Calculated properties

Calculations on a Ga atom (bonded to 4 O; 3.73 Å from the defect) at an O vacancy holding one H (charge -1; as H on metal; the missing O was bonded to 2 In and 1 Ga; nearest metals In at 1.9 Å, In at 2.5 Å, Ga at 3.1 Å, Ga at 3.7 Å and Ga at 3.8 Å) in InGaZnO4 (amorphous) with LAK on r2SCAN geometries (remark: such values missed their lab check; a learned potential made the glass; it may ionize in a larger cell; metals trap two of the electrons, and in HSE06 such forms are almost never as stable as charge +1) yield a quadrupole coupling C_Q of ⁷¹Ga of -13.2 MHz.

With r2SCAN+rVV10, we obtain for a Pca2_1 Hf0.5Zr0.5O2 (110) slab in vacuum (8 cation layers) (polarization along c, alternating Hf and Zr planes, 3 O per 37 Å² cell on each surface replaced by 2 F each) (remark: not checked against measurements; it may have no barrier to the lower form; only metastable) a mean bond length in cation layer 1 (counted from the surface, mean of both faces) of 2.053 Å, a mean bond length in cation layer 2 (counted from the surface, mean of both faces) of 2.137 Å, a mean bond length in cation layer 3 (counted from the surface, mean of both faces) of 2.139 Å and a mean bond length in cation layer 4 (counted from the surface, mean of both faces) of 2.130 Å.

With optB88-vdW//rev-vdW-DF2, we obtain for Rh(acac)(cod) adsorbed on Rh(111) precovered with 0.6 acac per nm² (1.57 nm² cell, acac: acetylacetonate, cod: 1,5-cyclooctadiene) (remark: the same calculation in rev-vdW-DF2 missed its lab check on clean surfaces) an adsorption energy (negative if bound) of -2.76 eV and a change in adsorption energy from the clean surface (positive if weaker) of -0.02 eV.

With r2SCAN + Landauer transport, we obtain for Si substituting for Al at the Σ3 (112)[1-10] symmetric tilt grain boundary in CsCl-type NiAl (4.98 solute atoms per nm²) (remark: this method missed its lab check on pure metals' clean boundaries; may not be converged) a specific resistance added to the clean boundary's of 0.096 fΩ m², a specific resistance of 0.387 fΩ m², a mean electron reflection probability of 28.8 % and a Landauer conductance per area of 0.7447 ×10¹⁵ S/m².

Calculations on the band of the torsion of OH bonded to Si (one mode per cell) at the reacting site after the step O-H* + HfBr4 → O-HfBr3* + HBr on OH-terminated α-cristobalite SiO2(101) with 4.9 single Si-OH groups per nm² (supercell cross-section 1.6 nm²) with rev-vdW-DF2 (remark: not checked against measurements; the product may have lower forms) yield an infrared intensity (per cell, field normal to the surface) of 0.6 km/mol.

Calculations on HCl on an a-Al2O3 slab with a surface density of 7.2 F per nm² (undissociated, 0.90 molecules/nm²) with rev-vdW-DF2//r2SCAN+rVV10 (remark: not checked against measurements; one small patch, and a learned potential made the glass; the surface is metastable, as it has a lower form; a bond of the surface opens) yield an adsorption energy (negative if bound) of -0.62 eV.

Calculations on the etch step *OH + *OH → *O + H2O(g) (H2O forming from OH and a neighbouring OH; once the site has reacted with 2 HBr) on clean m-HfO2(001) (1.06 nm^2 surface supercell) with r2SCAN+rVV10 (remark: not checked against measurements; the product is barely a minimum; the surface is metastable, as it has a lower form) yield a desorption energy of the gaseous product of 0.52 eV.

Calculations on Mo(C6H6)(CO) on the (110) surface of molybdenum precovered with 8.0 oxygen atoms per nm² (cell cross-section 1.12 nm^2) with r2SCAN+rVV10//rev-vdW-DF2 (remark: the same calculation in rev-vdW-DF2 missed its lab check on clean surfaces; the layer rearranges into a higher form than its reference, and a lower one may exist; close to its periodic image, so may depend on the cell's size; it binds differently on the clean surface) yield a change in adsorption energy from the clean surface (positive if weaker) of 1.52 eV.

With PBE0-D3(BJ)//ωB97X-D3(BJ), we obtain for the gas-phase reaction HfCpCl3 + Si(NH2)4 → Hf(NH2)Cl3 + Si(NH2)3(cyclo[CHCHCHCHCH]) (second reactant: a molecular model of an amino group; surface modeled: silicon nitride) (remark: not checked against measurements; another of the model's groups binds in the highest saddle, which may lie too low) a transition-state enthalpy at 298 K (relative to the separated reactants, singlet path, step 1 of 2) of 77.4 kJ/mol.

Calculations on an O atom (bonded to 1 In and 2 Ga; 2.84 Å from the defect) at an O vacancy holding one H (charge +1; as H on metal; the missing O was bonded to 4 Ga; nearest metals Ga at 1.8 Å, Ga at 2.0 Å, Ga at 2.2 Å, Ga at 2.2 Å and Ga at 3.3 Å) in non-crystalline In-Ga oxide of metal composition In:Ga = 1:2 with r2SCAN (remark: such values missed their lab check; a learned potential made the glass) yield a quadrupole coupling C_Q of ¹⁷O of 4.94 MHz and a field-gradient asymmetry η of 0.25.

With r2SCAN, we obtain for an isolated [2-1-10] nanowire with a diameter of 1.21 nm, made of ruthenium (P63/mmc, No. 194) (23 atoms in one repeat length) (remark: magnetic here, unlike the bulk, perhaps spuriously; functionals differ widely on its moments; its moments gain little, and may vanish with more k-points) a density of states at the Fermi level of 1.15 states/(eV atom).

Calculations on a chlorine dopant on a carbon site complexed with the hydrogen interstitial (Cl_{C}–H_{i}) in 4H-silicon carbide (4H polytype, charge 0, Cs symmetry, local vibrational mode: the 2nd highest of 3, a bend or wag of H across its bond to Si) with r2SCAN yield a share of the mode's kinetic energy (on the defect's H) of 0.94 and an angle of the motion from the c axis (for the defect's H) of 90 degrees.

Calculations on Heusler Ni2NbGa (Fm-3m) (r2SCAN structure) with LAK (remark: the lattice has imaginary phonons at 295 K in one or more functionals) yield a mean Fermi velocity of 3.96 ×10⁵ m/s.

With r2SCAN, we obtain for an In atom (bonded to 5 O; 3.98 Å from the defect) at an O vacancy holding two H (charge +2; as one H on metal and a hydroxyl; the missing O was bonded to 3 In; nearest metals In at 1.8 Å, In at 2.5 Å, In at 2.7 Å, Zn at 3.3 Å and In at 3.5 Å) in amorphous In-Ga-Zn-O (In:Ga:Zn = 3:1:1) (remark: not checked against measurements; a learned potential made the glass; without the cell's charged background, about 0.2 eV higher per unit of positive charge; with the core hole its sign may differ) an initial-state In 1s binding-energy shift (relative to its element's mean in the defect-free film) of -0.11 eV and an initial-state In 1s binding-energy shift (relative to the same atom without the defect) of 0.07 eV.

Calculations on the helium–zinc neutral-atom pair in isolation (for the lowest state found, signed by the polarity of the zinc end) with scalar-relativistic r2SCAN yield a dipole moment (1.2 Å apart) of -3.85 D, a dipole moment (1.3 Å apart) of -3.56 D, a dipole moment (1.4 Å apart) of -3.23 D, a dipole moment (1.5 Å apart) of -2.89 D, a dipole moment (1.6 Å apart) of -2.55 D and a dipole moment (1.8 Å apart) of -1.92 D.

With r2SCAN, we obtain for the Zn_Ti substitutional defect at the (011) twin boundary in C54-type TiSi2 (substituting on the most open Ti site, one solute atom per 1.13 nm², with a the shortest axis and c the longest) (remark: not checked against measurements) a segregation energy from a substitutional site in bulk TiSi2 (negative if bound) of -0.64 eV.

Calculations on an indium dopant on an aluminum site (InAl) in CsCl-type ruthenium aluminide with RPBE (remark: not checked against measurements) yield a relaxation volume of 7.4 Å³, a slope of the formation energy with tensile biaxial strain in the (001) plane of -95 meV/% and a slope of the formation energy with tensile strain under uniaxial stress along [100] of -32 meV/%.

With r2SCAN+rVV10 with HSE06 band edges, we obtain for the arsenic interstitial (As_{i}) in tellurium-I (remark: an unsure finite-size correction; a lower state may be missing; such peaks were too low in GaN; this method missed its lab check on levels) an emission peak if radiative (electron capture at charge +3) of 0.23 eV.

Calculations on one Zn atom on suspended single-layer 1H-NbS2 with two vertically aligned S vacancies, one per face with rev-vdW-DF2 (remark: not checked against measurements) yield a barrier to pass through the sheet from where it lands of 1.76 eV.

Calculations on the reaction N-H* + WCl5 → N-WCl4* + HCl at a full inhibitor layer of acetylacetone (enol) (bound by Hacac + NH2* → C5H7O2* + NH3; 3.4 per nm²) on a-Si3N4 with an areal density of 4.3 per nm² for NH2 and 4.3 per nm² for NH (supercell area 1.16 nm², p_gas = 10 Pa) with transition-state theory on HSE06-D3(BJ)//r2SCAN+rVV10 (remark: not checked against measurements; a structure isn't fully relaxed; from a constrained structure, not a true saddle; its edge-sharing tetrahedra may be unusually reactive; one patch of a glass that a learned potential made; other bonds change too; the slab has a lower form; with estimated vibrations) yield a log10 of the rate constant of the reaction from the adsorbed state in s⁻¹ (400 °C) of -20.7.

With r2SCAN-D4//ωB97X-D3(BJ), we obtain for the gas-phase ion-pair formation e⁻ + SiMe(NMe2)3 → SiMe(NMe2)2⁺ + NMe2⁻ + e⁻ (remark: not checked against measurements) a thermochemical threshold energy at 0 K of 8.61 eV.

Calculations on the aqueous reaction HF + Ge(SiH3)2(OSiH3)2 → GeF(SiH3)(OSiH3)2 + SiH4 (undissociated molecules at 1 mol/L in pure water, no explicit solvent) with r2SCAN-D4/SMD//B3LYP-D4 (remark: checked against only a few measurements; the continuum hydrates HF too weakly) yield a Gibbs energy of reaction at 25 °C of -66.5 kJ/mol.

With r2SCAN+rVV10, we obtain for Zr(NEtMe)4 adsorbed on Si(100)-(2×1), with one OH and one H on each dimer, and every OH on the same side of the row (undissociated, 0.42 molecules/nm²) (remark: at best metastable, as a reacted form is lower in r2SCAN+rVV10) a deformation energy of the surface of 0.34 eV, a deformation energy of the adsorbate of 0.43 eV, an interaction energy of the deformed adsorbate and surface of -1.87 eV and a nonlocal dispersion term of the adsorption energy of -0.68 eV.

With PBEsol, we obtain for Ce-doped polar orthorhombic ZrO2 (Pca2₁) with Ce on 6.25% of cation sites (film orientation (111), biaxial strain +2%, one Zr30Ce2O64 SQS, switching path: uniform, via tetragonal) (remark: the same calculation in r2SCAN+rVV10 missed its lab check; the tetragonal structure is distorted; real films switch at far lower fields) an intrinsic coercive field from the path's steepest slope (forward) of 7.1 MV/cm and an intrinsic coercive field from the path's steepest slope (backward) of 6.7 MV/cm.